DFT results

The Al-H pair (Al_Hf–H_i) in ferroelectric orthorhombic HfO2 (charge +1, spin 1/2, about C1 symmetry, nucleus: Hf with 7 O at 2.05 to 2.26 Å, 2.13 Å from the atom with the most spin) was studied in r²SCAN on HSE06 geometries (remark: a lower, rearranged state exists; the electron may be partly the host's own), where its atomic spin population (Voronoi partitioning) equals -0.007 electrons.

Within r²SCAN on HSE06 geometries, C on Si's site next to F on C's site in 4H-SiC [P63mc] (4H polytype, charge 0, spin 1/2, on the hexagonal site of Si and the quasi-cubic site of C, about Cs symmetry, nucleus: F with 1 Si at 1.62 Å, part of the defect, 2.4 Å from the atom with the most spin) is found to have an atomic spin population (Voronoi partitioning) of 0.015 electrons.